Calculated properties

Crystal	Space group	Case	Theory	E$_{vac}$ − E$_{F}$ [eV]
CrRh	P4/mmm	(110) face, 9.2-Å-thick slab	r²SCAN+rVV10	4.6